DFT results

* (100) CdHg2ZnS4 surface (I-42m), 5.7 Å slab: r²SCAN specific surface energy 0.7 J/m^2
* orthorhombic MgSiN2 (Pna2_1), Na_Mg defect, sublattice concentration 1/8: TPSS net spin magnetisation per cell 0.999 μB, maximum local spin moment 0.234 μB
* Ag5Cu2 (C2/m): PET-OMAD-S (machine-learned potential) frequency of the lowest Γ-point optical mode (negative values denote imaginary frequencies) 73.99 cm-1
* CaMg2Cu2 (I4/mmm), Co_Cu defect, sublattice concentration 1/10: HSE density of states N(E) averaged over approximately E_F ± 0.4 eV 0.392 states/eV per atom
* (110) Y3Co2Ni surface (P4/mmm), 9.4 Å slab: r2SCAN+rVV10 density of states N(E) averaged over approximately E_F ± 0.2 eV 0.645 states/eV per atom, spin polarisation near the Fermi level -8.97 %, maximum local spin moment 1.529 μB
* Fe2Co4CGe2, (101) film, about 12 Å thick ({111} on the underlying cubic axes), with Rh for the outermost Co: r²SCAN (remark: doubtful) WF 4.6 eV
* MgYRh (Pnma): r2SCAN+SOC density of states N(E) averaged over approximately E_F ± 0.4 eV 0.502 states/eV per atom
* (111) Cs2TcBr6 surface (Fm-3m), 12.1 Å slab: LDA (remark: doubtful: it includes the strain energy of another functional's geometry) specific surface energy 0.1 J/m^2